{"formula": "CaSnO3", "sg": "R-3", "case": "calcium-site sodium, site fraction 1/8", "xc": "optB88-vdW", "net spin moment of the cell [μB]": 1, "largest spin moment on one atom [μB]": 0.077}
{"formula": "Y2S2Se", "sg": "Immm", "case": "sulfur-site phosphorus, site fraction 1/14", "xc": "r²SCAN", "net spin moment of the cell [μB]": 1}
{"formula": "K2CdTiO4", "sg": "I-4", "case": "titanium-site vanadium, site fraction 1/4", "xc": "PBEsol", "remark": "doubtful: it relaxed to a cell whose proportions differ from the given one's by over 8%", "net spin moment of the cell [μB]": 0.732, "largest spin moment on one atom [μB]": 0.444}
{"formula": "chalcopyrite CdGeP2", "case": "cadmium-site vanadium, x_V = 10%", "xc": "LDA", "net spin moment of the cell [μB]": 3, "largest spin moment on one atom [μB]": 2.695}
{"formula": "SrRuP2O8", "sg": "C2/m", "case": "phosphorus-site germanium, site fraction 1/6", "xc": "r²SCAN+D3(BJ)-ATM", "net spin moment of the cell [μB]": 7, "largest spin moment on one atom [μB]": 1.429}
{"formula": "SrHOI", "sg": "C2/m", "case": "strontium-site rubidium, site fraction 1/8", "xc": "TM", "remark": "doubtful", "net spin moment of the cell [μB]": 0.331, "largest spin moment on one atom [μB]": 0.085}
{"formula": "Sc4CoCu3", "sg": "P4/mmm", "case": "Zn substituting for Cu (site 1 of 2), 1 in 12", "xc": "PBEsol", "remark": "doubtful", "net spin moment of the cell [μB]": 1.372}
{"formula": "LiCa2AgCl6", "sg": "R3", "case": "neutral silver interstitial, simulation box of 30 atoms", "xc": "TASK", "remark": "doubtful", "net spin moment of the cell [μB]": 1}